Computed values

Cu2AlInW4O16 (C2) / PET-MAD-S 1.6 (machine-learned potential) / bulk modulus: 130 GPa
CsZnTlF<sub>4</sub> (I4mm) / r²SCAN / calculated band gap: 4.65 eV